DFT results

1. ordered Hf0.5Ti0.5Zn (P4/mmm, no. 123), neutral Ti_{Zn}, 32-atom simulation cell: r²SCAN+D3(BJ)-ATM (remark: doubtful: the moment doesn't fit the electron count, so bands are partly filled on this k-mesh) computed electronic gap between occupied and empty levels 0.000 eV
2. Mg3Y3AuAgCu (P3), neutral B interstitial, 27-atom cell: HSE06 D(E) averaged from about 0.4 eV below to about 0.4 eV above EF 0.598 states/eV per atom
3. InGa3Al8As12 (Cm): r²SCAN-L (remark: doubtful: it includes the strain energy of another functional's geometry) alloy formation enthalpy from the Imm2 parent compounds InAl2As3 and GaAl2As3 2.402 meV per atom
4. ordered GaSe0.5S0.5 (P-3m1, no. 164), nanosheet, layer count 3: PBEsol+D3(BJ) (remark: doubtful) conduction band minimum below the vacuum level 3.77 eV